Compound & Symmetry & Theory & Absorption of a small sphere in water (400 to 700 nm) [μm²/μm³] & Absorption of a small sphere in water (700 to 1350 nm) [μm²/μm³] \\
\hline
Br$_3$C$_2$La$_3$ & C222$_1$, orthorhombic & r2SCAN+rVV10 & 19 & 6.1 \\